Relaxed structures from a DFT study of Ti substituting for Mo at the coincidence interface of tetragonal MoSi2(110) with Si-terminated 3C-SiC(111)

They can include metastable forms and reference structures, such as a clean host or a free molecule. Learned potentials proposed many of the starting structures, and made any amorphous part.

A periodic cell (C36Mo23Si84Ti), relaxed in r2SCAN with the first 30 atoms held:
144
Lattice="9.0347 0 0 4.4959 7.8367 0 -0.4958 0.0552 24.0466" pbc="T T T"
Si 1.462 2.623 20.817
Si 4.448 2.596 20.824
Si 2.939 5.212 20.77
Si 4.48 7.847 20.835
Si 7.48 7.832 20.814
Si 10.461 7.825 20.773
Si 7.458 2.603 20.939
Si 5.952 5.205 20.933
Si 8.965 5.215 20.911
C 11.989 6.964 21.324
C 2.941 1.724 21.387
C 5.919 1.68 21.503
C 4.384 4.33 21.497
C 7.455 4.339 21.492
C 10.521 4.354 21.494
C 8.992 6.992 21.493
C 9.02 1.738 21.565
C 5.98 6.989 21.563
Si 11.907 6.914 23.203
Si 2.877 1.684 23.277
Si 9.576 2.962 23.502
Mo 2.838 4.301 23.549
Si 7.32 6.858 23.499
Mo 5.127 0.347 23.55
Mo 0.604 0.367 23.583
Si 7.329 1.659 23.645
Si 5.136 2.99 23.623
Si 5.071 5.556 23.643
Mo 7.377 4.29 23.733
Si 9.638 5.598 23.667
Si 2.208 0.936 1.712
Si 2.236 3.555 1.74
Si 4.486 7.488 1.715
Si 8.991 7.494 1.74
Si 6.728 0.915 1.776
Mo 4.473 2.248 1.786
Mo 8.998 2.252 1.816
Si 6.742 3.561 1.834
Si 4.437 4.864 1.775
Si 8.989 4.863 1.83
Mo 6.728 6.171 1.814
Mo 11.251 6.171 1.815
Mo 5.616 0.279 4.049
Si 3.361 1.587 4.024
Si 7.889 1.589 4.047
Si 5.591 2.878 4.037
Si 10.117 2.881 4.047
Si 5.611 5.509 4.037
Si 10.139 5.511 4.037
Si 7.847 6.803 4.039
Si 12.368 6.804 4.046
Mo 1.1 0.275 4.054
Mo 3.345 4.191 4.053
Mo 7.864 4.197 4.077
Si 2.211 0.911 6.3
Si 6.747 0.914 6.309
Mo 4.487 2.216 6.294
Mo 9.002 2.222 6.326
Si 2.223 3.528 6.321
Si 6.754 3.532 6.32
Si 4.462 4.824 6.31
Si 8.989 4.822 6.337
Mo 6.732 6.136 6.322
Mo 11.247 6.142 6.299
Si 8.998 7.449 6.295
Si 4.479 7.452 6.315
Mo 5.633 0.251 8.526
Si 3.339 1.56 8.532
Mo 3.344 4.165 8.523
Mo 1.084 0.25 8.6
Si 7.903 1.563 8.623
Si 5.624 2.863 8.556
Mo 7.89 4.151 8.646
Si 5.614 5.473 8.579
Si 10.146 5.462 8.609
Si 7.859 6.776 8.557
Si 12.371 6.77 8.585
Si 10.115 2.84 8.698
Mo 4.483 2.222 10.634
Si 4.472 4.786 10.739
Mo 11.272 6.104 10.749
Si 8.996 7.454 10.715
Si 2.295 0.848 10.833
Si 6.671 0.868 10.799
Mo 6.719 6.11 10.779
Si 2.253 3.479 10.92
Si 6.703 3.498 10.931
Si 4.499 7.306 10.87
Si 8.993 4.916 10.963
Ti 9.043 2.106 11.136
Si 4.457 2.606 13.13
Si 2.914 5.275 13.186
Si 6.015 5.299 13.213
Si 7.394 7.805 13.214
Si 10.491 7.832 13.201
Si 1.505 2.696 13.262
Si 7.416 2.722 13.269
Si 8.962 5.192 13.302
Si 4.46 7.861 13.275
C 8.974 1.815 13.761
C 4.464 4.381 13.798
C 8.956 6.979 13.83
C 2.958 1.736 13.856
C 5.971 1.75 13.863
C 11.991 7.009 13.907
C 7.456 4.402 13.991
C 10.492 4.394 13.954
C 5.926 7.006 13.97
Si 2.96 1.753 15.744
Si 4.463 4.375 15.729
Si 5.973 1.761 15.762
Si 8.982 1.782 15.768
Si 7.46 4.379 15.833
Si 10.485 4.375 15.806
Si 5.947 6.988 15.823
Si 8.96 6.984 15.761
Si 11.987 6.988 15.792
C 1.45 0.906 16.405
C 4.463 0.887 16.389
C 7.489 0.9 16.404
C 2.964 3.49 16.39
C 5.956 3.497 16.431
C 8.973 3.503 16.443
C 4.449 6.102 16.427
C 10.468 6.12 16.409
C 7.462 6.119 16.451
Si 1.455 0.89 18.297
Si 4.464 0.877 18.28
Si 7.486 0.884 18.308
Si 2.958 3.486 18.281
Si 5.961 3.49 18.337
Si 8.962 3.49 18.343
Si 4.451 6.098 18.312
Si 7.459 6.093 18.342
Si 10.464 6.102 18.294
C 1.443 2.625 18.937
C 4.457 2.612 18.937
C 2.939 5.223 18.897
C 4.463 7.85 18.939
C 7.455 7.838 18.931
C 10.466 7.844 18.895
C 7.465 2.601 19
C 5.942 5.233 18.999
C 8.975 5.233 18.986

A periodic cell (C36Mo23Si84Ti), relaxed in r2SCAN with the first 30 atoms held:
144
Lattice="9.0347 0 0 4.4959 7.8367 0 -0.4958 0.0552 24.0466" pbc="T T T"
Si 1.462 2.623 20.817
Si 4.448 2.596 20.824
Si 2.939 5.212 20.77
Si 4.48 7.847 20.835
Si 7.48 7.832 20.814
Si 10.461 7.825 20.773
Si 7.458 2.603 20.939
Si 5.952 5.205 20.933
Si 8.965 5.215 20.911
C 11.989 6.964 21.324
C 2.941 1.724 21.387
C 5.919 1.68 21.503
C 4.384 4.33 21.497
C 7.455 4.339 21.492
C 10.521 4.354 21.494
C 8.992 6.992 21.493
C 9.02 1.738 21.565
C 5.98 6.989 21.563
Si 11.907 6.914 23.203
Si 2.877 1.684 23.277
Si 9.576 2.962 23.502
Mo 2.838 4.301 23.549
Si 7.32 6.858 23.499
Mo 5.127 0.347 23.55
Mo 0.604 0.367 23.583
Si 7.329 1.659 23.645
Si 5.136 2.99 23.623
Si 5.071 5.556 23.643
Mo 7.377 4.29 23.733
Si 9.638 5.598 23.667
Si 2.171 1.002 1.711
Si 2.199 3.626 1.742
Si 4.449 7.554 1.715
Si 8.951 7.562 1.738
Si 6.686 0.985 1.777
Mo 4.435 2.317 1.787
Mo 8.961 2.318 1.817
Si 6.702 3.632 1.833
Si 4.4 4.936 1.773
Si 8.95 4.933 1.83
Mo 6.692 6.237 1.815
Mo 11.21 6.244 1.816
Si 3.288 1.718 4.024
Si 7.809 1.72 4.04
Si 5.516 3.012 4.035
Si 10.044 3.016 4.04
Si 5.542 5.646 4.045
Si 10.064 5.646 4.038
Si 7.772 6.935 4.045
Si 12.294 6.936 4.046
Mo 1.025 0.41 4.054
Mo 5.539 0.409 4.053
Mo 3.276 4.325 4.05
Mo 7.793 4.326 4.079
Si 2.106 1.099 6.296
Si 6.624 1.102 6.31
Mo 4.373 2.419 6.293
Mo 8.891 2.418 6.325
Si 2.12 3.73 6.298
Si 6.643 3.735 6.319
Si 4.365 5.029 6.311
Si 8.873 5.03 6.34
Mo 6.623 6.336 6.326
Mo 11.14 6.334 6.3
Si 4.37 7.646 6.313
Si 8.881 7.641 6.32
Mo 5.475 0.502 8.53
Si 3.208 1.796 8.521
Si 5.48 3.128 8.548
Mo 3.208 4.43 8.522
Mo 0.945 0.492 8.597
Si 7.735 1.826 8.58
Si 9.981 3.119 8.582
Mo 7.723 4.453 8.645
Si 5.486 5.75 8.625
Si 9.988 5.752 8.618
Si 12.222 7.027 8.587
Si 7.695 7.037 8.684
Mo 4.342 2.494 10.62
Si 6.553 1.199 10.747
Si 2.059 1.285 10.799
Mo 8.84 2.507 10.807
Si 2.095 3.798 10.767
Si 4.26 5.068 10.776
Mo 11.093 6.424 10.763
Si 6.535 3.796 10.934
Si 8.814 7.779 10.896
Si 13.256 7.817 10.857
Si 8.895 5.095 10.962
Ti 6.487 6.535 11.097
Si 4.512 2.487 13.122
Si 1.433 2.482 13.209
Si 7.618 2.504 13.228
Si 2.987 5.141 13.194
Si 7.604 7.72 13.239
Si 10.564 7.665 13.187
Si 6.082 4.998 13.274
Si 9.004 5.112 13.307
Si 4.548 7.72 13.28
C 2.996 1.631 13.829
C 6.053 1.62 13.803
C 4.507 4.234 13.843
C 6.076 6.803 13.776
C 10.538 4.233 13.871
C 9.064 6.848 13.937
C 12.083 6.855 13.909
C 9.057 1.586 13.977
C 7.561 4.203 13.995
Si 3.006 1.654 15.729
Si 6.033 1.653 15.732
Si 9.038 1.643 15.83
Si 7.529 4.249 15.836
Si 4.512 4.262 15.752
Si 10.53 4.258 15.775
Si 6.035 6.862 15.771
Si 9.031 6.879 15.798
Si 12.045 6.884 15.796
C 1.523 0.771 16.405
C 4.513 0.799 16.381
C 7.522 0.788 16.433
C 3.004 3.391 16.388
C 6.009 3.391 16.428
C 4.522 6.009 16.401
C 7.523 6.003 16.441
C 10.532 6.004 16.412
C 9.034 3.392 16.462
Si 1.497 0.813 18.297
Si 4.495 0.824 18.276
Si 7.505 0.82 18.316
Si 2.983 3.427 18.279
Si 5.994 3.426 18.335
Si 8.997 3.43 18.348
Si 4.494 6.045 18.305
Si 7.49 6.03 18.342
Si 10.5 6.037 18.295
C 1.473 2.563 18.934
C 4.482 2.562 18.936
C 2.976 5.172 18.893
C 4.491 7.797 18.938
C 7.49 7.779 18.935
C 10.486 7.786 18.899
C 7.493 2.547 19.004
C 5.971 5.178 18.995
C 9.005 5.179 18.988

A periodic cell (C36Mo23Si84Ti), relaxed in r2SCAN with the first 30 atoms held:
144
Lattice="9.0347 0 0 4.4959 7.8367 0 -0.4958 0.0552 24.0466" pbc="T T T"
Si 1.462 2.623 20.817
Si 4.448 2.596 20.824
Si 2.939 5.212 20.77
Si 4.48 7.847 20.835
Si 7.48 7.832 20.814
Si 10.461 7.825 20.773
Si 7.458 2.603 20.939
Si 5.952 5.205 20.933
Si 8.965 5.215 20.911
C 11.989 6.964 21.324
C 2.941 1.724 21.387
C 5.919 1.68 21.503
C 4.384 4.33 21.497
C 7.455 4.339 21.492
C 10.521 4.354 21.494
C 8.992 6.992 21.493
C 9.02 1.738 21.565
C 5.98 6.989 21.563
Si 11.907 6.914 23.203
Si 2.877 1.684 23.277
Si 9.576 2.962 23.502
Mo 2.838 4.301 23.549
Si 7.32 6.858 23.499
Mo 5.127 0.347 23.55
Mo 0.604 0.367 23.583
Si 7.329 1.659 23.645
Si 5.136 2.99 23.623
Si 5.071 5.556 23.643
Mo 7.377 4.29 23.733
Si 9.638 5.598 23.667
Si 2.212 0.971 1.705
Si 2.241 3.591 1.739
Si 4.49 7.522 1.715
Si 8.995 7.529 1.738
Si 6.729 0.95 1.774
Mo 4.478 2.284 1.786
Mo 9.004 2.287 1.816
Si 6.745 3.597 1.831
Si 4.44 4.9 1.774
Si 8.993 4.899 1.825
Mo 6.733 6.206 1.815
Mo 11.255 6.208 1.812
Si 3.37 1.656 4.019
Si 7.896 1.657 4.039
Si 5.598 2.946 4.029
Si 10.128 2.951 4.035
Si 5.622 5.578 4.037
Si 10.15 5.582 4.035
Si 7.856 6.872 4.033
Si 12.376 6.871 4.038
Mo 1.108 0.345 4.053
Mo 5.624 0.349 4.051
Mo 3.357 4.259 4.054
Mo 7.876 4.265 4.075
Si 2.225 1.008 6.29
Si 6.755 1.01 6.299
Mo 4.497 2.321 6.301
Mo 9.016 2.323 6.317
Si 2.239 3.635 6.31
Si 6.77 3.637 6.31
Si 4.477 4.931 6.304
Si 9.004 4.93 6.329
Mo 6.747 6.239 6.316
Mo 11.261 6.242 6.309
Si 4.49 7.549 6.309
Si 9.009 7.549 6.293
Si 3.363 1.684 8.514
Si 5.639 3.005 8.532
Mo 1.115 0.376 8.566
Mo 5.654 0.355 8.552
Si 7.914 1.693 8.573
Si 10.133 2.982 8.638
Mo 3.34 4.324 8.562
Mo 7.903 4.296 8.607
Si 5.638 5.613 8.576
Si 10.156 5.611 8.607
Si 7.881 6.901 8.584
Si 12.381 6.903 8.611
Mo 4.501 2.371 10.613
Si 6.719 1.119 10.734
Si 2.292 1.027 10.756
Si 4.537 4.943 10.767
Mo 6.764 6.274 10.801
Si 4.548 7.543 10.842
Si 9.036 7.641 10.829
Mo 9.045 2.317 10.906
Si 2.323 3.659 10.91
Si 6.732 3.66 10.855
Si 9.033 4.984 10.959
Ti 11.314 6.349 10.955
Si 4.442 2.535 13.117
Si 1.367 2.556 13.241
Si 2.911 5.066 13.24
Si 6.001 5.22 13.219
Si 7.369 7.697 13.194
Si 10.377 7.798 13.19
Si 7.497 2.607 13.263
Si 8.965 5.152 13.303
Si 4.425 7.811 13.277
C 11.913 6.885 13.736
C 2.913 1.657 13.797
C 5.967 1.695 13.841
C 4.47 4.285 13.834
C 8.913 6.911 13.893
C 8.94 1.681 13.972
C 7.456 4.319 13.96
C 10.45 4.268 13.96
C 5.88 6.923 13.962
Si 2.928 1.687 15.717
Si 4.45 4.302 15.748
Si 5.955 1.702 15.751
Si 8.958 1.7 15.837
Si 7.447 4.313 15.822
Si 10.453 4.289 15.813
Si 5.919 6.931 15.821
Si 8.925 6.925 15.779
Si 11.938 6.91 15.755
C 1.443 0.838 16.432
C 4.439 0.837 16.379
C 7.448 0.814 16.409
C 2.944 3.423 16.387
C 5.945 3.436 16.433
C 4.412 6.046 16.403
C 10.438 6.048 16.395
C 8.945 3.44 16.473
C 7.431 6.055 16.452
Si 4.449 0.846 18.276
Si 7.464 0.835 18.311
Si 1.452 0.85 18.307
Si 2.945 3.446 18.28
Si 5.952 3.453 18.337
Si 4.431 6.067 18.305
Si 7.442 6.056 18.343
Si 10.451 6.064 18.292
Si 8.947 3.456 18.355
C 1.432 2.593 18.94
C 4.447 2.581 18.936
C 2.926 5.19 18.893
C 4.451 7.818 18.937
C 7.448 7.803 18.936
C 10.446 7.807 18.896
C 7.452 2.562 19.001
C 5.925 5.202 18.992
C 8.962 5.203 18.988

A periodic cell (C36Mo23Si84Ti), relaxed in r2SCAN with the first 30 atoms held:
144
Lattice="9.0347 0 0 4.4959 7.8367 0 -0.4958 0.0552 24.0466" pbc="T T T"
Si 1.462 2.623 20.817
Si 4.448 2.596 20.824
Si 2.939 5.212 20.77
Si 4.48 7.847 20.835
Si 7.48 7.832 20.814
Si 10.461 7.825 20.773
Si 7.458 2.603 20.939
Si 5.952 5.205 20.933
Si 8.965 5.215 20.911
C 11.989 6.964 21.324
C 2.941 1.724 21.387
C 5.919 1.68 21.503
C 4.384 4.33 21.497
C 7.455 4.339 21.492
C 10.521 4.354 21.494
C 8.992 6.992 21.493
C 9.02 1.738 21.565
C 5.98 6.989 21.563
Si 11.907 6.914 23.203
Si 2.877 1.684 23.277
Si 9.576 2.962 23.502
Mo 2.838 4.301 23.549
Si 7.32 6.858 23.499
Mo 5.127 0.347 23.55
Mo 0.604 0.367 23.583
Si 7.329 1.659 23.645
Si 5.136 2.99 23.623
Si 5.071 5.556 23.643
Mo 7.377 4.29 23.733
Si 9.638 5.598 23.667
Si 2.205 0.954 1.705
Si 2.233 3.573 1.737
Si 4.482 7.506 1.71
Si 8.988 7.511 1.735
Si 6.724 0.933 1.771
Mo 4.469 2.266 1.782
Mo 8.997 2.268 1.814
Si 6.738 3.579 1.828
Si 4.434 4.883 1.77
Si 8.986 4.882 1.825
Mo 6.724 6.191 1.813
Mo 11.249 6.192 1.81
Mo 5.611 0.313 4.043
Si 3.355 1.621 4.017
Si 7.88 1.625 4.033
Si 5.587 2.914 4.031
Si 10.112 2.92 4.035
Mo 3.341 4.226 4.045
Si 5.606 5.543 4.028
Si 10.134 5.546 4.035
Si 7.844 6.838 4.029
Si 12.364 6.838 4.037
Mo 1.093 0.314 4.059
Mo 7.862 4.23 4.066
Si 2.208 0.959 6.296
Si 6.738 0.962 6.295
Mo 4.475 2.266 6.279
Mo 8.989 2.282 6.326
Si 2.22 3.581 6.303
Si 6.747 3.59 6.306
Si 4.458 4.876 6.297
Si 8.977 4.88 6.322
Mo 6.729 6.183 6.304
Mo 11.245 6.192 6.29
Si 4.471 7.496 6.308
Si 8.991 7.499 6.288
Mo 5.626 0.31 8.519
Si 3.346 1.615 8.51
Si 5.635 2.931 8.529
Mo 3.336 4.225 8.524
Mo 1.088 0.302 8.575
Si 7.892 1.617 8.593
Si 10.115 2.897 8.644
Si 5.614 5.535 8.564
Si 10.125 5.525 8.6
Si 7.856 6.838 8.558
Si 12.366 6.829 8.585
Ti 7.878 4.223 8.676
Mo 4.488 2.281 10.618
Si 4.477 4.873 10.744
Si 2.278 0.934 10.784
Si 6.694 0.936 10.755
Mo 6.73 6.182 10.777
Mo 11.273 6.179 10.755
Si 9.003 7.515 10.758
Mo 9.045 2.231 10.94
Si 6.699 3.532 10.949
Si 2.28 3.564 10.864
Si 4.485 7.434 10.9
Si 9.018 4.91 11.007
Si 4.458 2.567 13.126
Si 1.431 2.618 13.249
Si 2.92 5.234 13.195
Si 6.019 5.251 13.223
Si 7.405 7.748 13.202
Si 10.494 7.783 13.204
Si 7.475 2.66 13.285
Si 8.971 5.168 13.312
Si 4.46 7.834 13.318
C 2.94 1.695 13.817
C 5.981 1.712 13.845
C 4.468 4.34 13.8
C 8.971 1.747 13.917
C 10.494 4.335 13.937
C 8.962 6.944 13.853
C 11.991 6.961 13.923
C 7.466 4.357 13.988
C 5.933 6.96 13.973
Si 2.951 1.72 15.728
Si 4.465 4.343 15.732
Si 5.977 1.728 15.759
Si 8.979 1.745 15.824
Si 7.465 4.346 15.836
Si 10.484 4.335 15.8
Si 5.95 6.957 15.831
Si 8.961 6.953 15.768
Si 11.985 6.957 15.807
C 1.458 0.871 16.426
C 4.46 0.861 16.38
C 7.477 0.865 16.433
C 2.965 3.457 16.385
C 5.957 3.466 16.43
C 4.451 6.072 16.432
C 10.466 6.083 16.411
C 8.974 3.478 16.465
C 7.464 6.087 16.456
Si 1.46 0.87 18.306
Si 4.462 0.862 18.276
Si 7.48 0.865 18.32
Si 2.958 3.466 18.278
Si 5.962 3.471 18.337
Si 4.452 6.081 18.315
Si 7.46 6.075 18.346
Si 10.463 6.081 18.296
Si 8.962 3.477 18.353
C 1.444 2.61 18.94
C 4.457 2.596 18.937
C 2.939 5.206 18.898
C 4.462 7.834 18.943
C 7.458 7.821 18.936
C 10.46 7.826 18.899
C 7.464 2.586 19.006
C 5.942 5.216 19
C 8.975 5.219 18.994

A periodic cell (C36Mo23Si84Ti), relaxed in r2SCAN with the first 30 atoms held:
144
Lattice="9.0347 0 0 4.4959 7.8367 0 -0.4958 0.0552 24.0466" pbc="T T T"
Si 1.462 2.623 20.817
Si 4.448 2.596 20.824
Si 2.939 5.212 20.77
Si 4.48 7.847 20.835
Si 7.48 7.832 20.814
Si 10.461 7.825 20.773
Si 7.458 2.603 20.939
Si 5.952 5.205 20.933
Si 8.965 5.215 20.911
C 11.989 6.964 21.324
C 2.941 1.724 21.387
C 5.919 1.68 21.503
C 4.384 4.33 21.497
C 7.455 4.339 21.492
C 10.521 4.354 21.494
C 8.992 6.992 21.493
C 9.02 1.738 21.565
C 5.98 6.989 21.563
Si 11.907 6.914 23.203
Si 2.877 1.684 23.277
Si 9.576 2.962 23.502
Mo 2.838 4.301 23.549
Si 7.32 6.858 23.499
Mo 5.127 0.347 23.55
Mo 0.604 0.367 23.583
Si 7.329 1.659 23.645
Si 5.136 2.99 23.623
Si 5.071 5.556 23.643
Mo 7.377 4.29 23.733
Si 9.638 5.598 23.667
Si 2.208 0.946 1.706
Si 2.237 3.565 1.736
Si 4.486 7.498 1.71
Si 8.991 7.504 1.734
Si 6.727 0.925 1.771
Mo 4.474 2.259 1.784
Mo 8.998 2.264 1.816
Si 6.742 3.571 1.829
Si 4.437 4.875 1.771
Si 8.99 4.873 1.826
Mo 6.729 6.179 1.815
Mo 11.25 6.183 1.812
Mo 1.099 0.298 4.045
Mo 5.616 0.3 4.044
Si 3.36 1.607 4.021
Si 7.888 1.605 4.034
Si 5.591 2.9 4.03
Si 10.121 2.899 4.037
Mo 3.346 4.212 4.047
Si 5.611 5.531 4.029
Si 10.14 5.533 4.031
Si 7.848 6.826 4.029
Si 12.369 6.825 4.043
Mo 7.868 4.213 4.084
Si 2.214 0.935 6.285
Si 6.743 0.946 6.295
Mo 9.008 2.246 6.329
Mo 4.487 2.254 6.283
Si 2.226 3.565 6.305
Si 6.751 3.566 6.321
Si 4.461 4.858 6.297
Si 8.992 4.862 6.332
Mo 6.73 6.171 6.305
Mo 11.244 6.173 6.291
Si 4.486 7.479 6.305
Si 8.997 7.481 6.287
Mo 5.622 0.3 8.52
Si 3.323 1.594 8.516
Si 5.615 2.912 8.537
Mo 3.33 4.214 8.53
Ti 1.085 0.287 8.615
Si 7.895 1.613 8.604
Mo 7.879 4.212 8.62
Si 5.61 5.521 8.567
Si 10.138 5.529 8.606
Si 7.851 6.825 8.551
Si 12.378 6.834 8.58
Si 10.109 2.895 8.651
Mo 4.476 2.286 10.624
Si 9.001 7.52 10.74
Si 2.276 0.947 10.821
Si 6.678 0.948 10.763
Si 4.471 4.87 10.751
Mo 6.707 6.188 10.781
Mo 11.249 6.184 10.756
Si 2.268 3.577 10.873
Si 6.694 3.568 10.885
Si 4.463 7.436 10.948
Mo 9.02 2.226 10.971
Si 8.999 4.924 10.966
Si 4.453 2.589 13.124
Si 2.905 5.256 13.197
Si 6.005 5.276 13.215
Si 7.383 7.779 13.21
Si 10.488 7.796 13.199
Si 1.426 2.646 13.259
Si 7.474 2.673 13.278
Si 8.958 5.189 13.296
Si 4.448 7.84 13.324
C 2.934 1.722 13.824
C 5.977 1.73 13.837
C 4.456 4.361 13.799
C 8.947 6.965 13.839
C 8.967 1.763 13.909
C 10.478 4.36 13.938
C 11.977 6.977 13.936
C 7.455 4.373 13.971
C 5.925 6.976 13.984
Si 2.946 1.736 15.732
Si 4.457 4.359 15.731
Si 5.974 1.742 15.754
Si 8.974 1.756 15.822
Si 7.458 4.358 15.826
Si 10.475 4.351 15.801
Si 5.944 6.968 15.835
Si 8.953 6.966 15.763
Si 11.976 6.969 15.812
C 1.453 0.884 16.427
C 4.455 0.874 16.377
C 7.472 0.879 16.432
C 2.957 3.472 16.384
C 5.951 3.479 16.424
C 4.443 6.084 16.436
C 10.457 6.097 16.412
C 8.966 3.49 16.46
C 7.459 6.097 16.452
Si 1.457 0.877 18.307
Si 4.46 0.869 18.275
Si 7.477 0.873 18.32
Si 2.953 3.475 18.278
Si 5.959 3.479 18.334
Si 4.448 6.088 18.317
Si 7.457 6.081 18.344
Si 10.458 6.089 18.296
Si 8.958 3.484 18.352
C 1.44 2.617 18.939
C 4.453 2.603 18.934
C 2.935 5.213 18.898
C 4.459 7.841 18.944
C 7.456 7.827 18.934
C 10.458 7.833 18.899
C 7.461 2.593 19.005
C 5.939 5.223 18.999
C 8.971 5.225 18.994

A periodic cell (C36Mo23Si84Ti), relaxed in r2SCAN with the first 30 atoms held:
144
Lattice="9.0347 0 0 4.4959 7.8367 0 -0.4958 0.0552 24.0466" pbc="T T T"
Si 1.462 2.623 20.817
Si 4.448 2.596 20.824
Si 2.939 5.212 20.77
Si 4.48 7.847 20.835
Si 7.48 7.832 20.814
Si 10.461 7.825 20.773
Si 7.458 2.603 20.939
Si 5.952 5.205 20.933
Si 8.965 5.215 20.911
C 11.989 6.964 21.324
C 2.941 1.724 21.387
C 5.919 1.68 21.503
C 4.384 4.33 21.497
C 7.455 4.339 21.492
C 10.521 4.354 21.494
C 8.992 6.992 21.493
C 9.02 1.738 21.565
C 5.98 6.989 21.563
Si 11.907 6.914 23.203
Si 2.877 1.684 23.277
Si 9.576 2.962 23.502
Mo 2.838 4.301 23.549
Si 7.32 6.858 23.499
Mo 5.127 0.347 23.55
Mo 0.604 0.367 23.583
Si 7.329 1.659 23.645
Si 5.136 2.99 23.623
Si 5.071 5.556 23.643
Mo 7.377 4.29 23.733
Si 9.638 5.598 23.667
Si 2.206 0.952 1.704
Si 2.236 3.571 1.736
Si 4.483 7.502 1.71
Si 8.99 7.509 1.734
Si 6.724 0.929 1.771
Mo 4.475 2.261 1.788
Mo 8.997 2.267 1.815
Si 6.74 3.576 1.827
Si 4.435 4.879 1.77
Si 8.988 4.879 1.824
Mo 6.727 6.187 1.814
Mo 11.247 6.19 1.815
Mo 1.095 0.308 4.047
Si 3.355 1.618 4.012
Si 7.884 1.62 4.035
Si 5.588 2.91 4.024
Si 10.116 2.914 4.04
Mo 3.342 4.224 4.047
Si 5.609 5.54 4.035
Si 10.14 5.539 4.029
Si 7.845 6.834 4.033
Si 12.368 6.83 4.037
Mo 5.616 0.304 4.063
Mo 7.864 4.228 4.071
Si 2.202 0.955 6.288
Si 6.743 0.963 6.303
Mo 4.476 2.274 6.287
Mo 8.992 2.268 6.309
Si 2.222 3.569 6.306
Si 6.752 3.587 6.306
Si 4.466 4.869 6.295
Si 8.983 4.873 6.32
Mo 6.73 6.191 6.303
Mo 11.254 6.169 6.327
Si 4.477 7.497 6.3
Si 8.986 7.495 6.297
Mo 5.614 0.324 8.518
Si 3.332 1.609 8.496
Si 5.627 2.934 8.518
Mo 1.076 0.317 8.574
Si 7.891 1.639 8.593
Si 10.104 2.923 8.643
Ti 3.322 4.232 8.568
Mo 7.867 4.237 8.604
Si 5.592 5.552 8.578
Si 10.105 5.563 8.62
Si 7.837 6.839 8.567
Si 12.356 6.862 8.597
Mo 4.462 2.324 10.598
Si 8.982 7.543 10.749
Si 2.257 0.966 10.765
Si 6.672 0.982 10.762
Si 4.467 4.924 10.781
Mo 6.714 6.221 10.795
Mo 11.242 6.206 10.753
Mo 8.981 2.25 10.941
Si 2.234 3.591 10.906
Si 6.69 3.604 10.861
Si 4.47 7.471 10.909
Si 8.981 4.93 10.989
Si 4.457 2.586 13.119
Si 2.918 5.229 13.203
Si 6.012 5.266 13.223
Si 7.396 7.753 13.2
Si 10.481 7.796 13.196
Si 1.428 2.636 13.26
Si 7.499 2.653 13.269
Si 8.967 5.18 13.308
Si 4.455 7.855 13.32
C 2.94 1.704 13.808
C 5.984 1.726 13.83
C 4.466 4.349 13.808
C 8.98 1.757 13.946
C 10.486 4.35 13.945
C 8.955 6.954 13.853
C 11.981 6.968 13.905
C 7.46 4.358 13.97
C 5.925 6.97 13.978
Si 2.95 1.725 15.726
Si 4.462 4.349 15.736
Si 5.977 1.736 15.751
Si 8.982 1.751 15.834
Si 7.461 4.349 15.826
Si 10.478 4.343 15.806
Si 5.947 6.964 15.833
Si 8.957 6.959 15.767
Si 11.979 6.963 15.801
C 1.46 0.876 16.433
C 4.46 0.868 16.376
C 7.475 0.87 16.43
C 2.961 3.462 16.384
C 5.956 3.472 16.427
C 4.445 6.079 16.43
C 10.463 6.091 16.41
C 8.969 3.486 16.469
C 7.461 6.09 16.451
Si 1.461 0.873 18.309
Si 4.462 0.865 18.274
Si 7.478 0.867 18.318
Si 2.955 3.469 18.278
Si 5.961 3.474 18.335
Si 4.449 6.085 18.315
Si 7.459 6.077 18.343
Si 10.461 6.086 18.296
Si 8.96 3.481 18.354
C 1.442 2.613 18.941
C 4.455 2.599 18.935
C 2.937 5.209 18.897
C 4.462 7.838 18.943
C 7.459 7.823 18.936
C 10.459 7.829 18.899
C 7.463 2.588 19.006
C 5.94 5.219 18.998
C 8.973 5.223 18.994
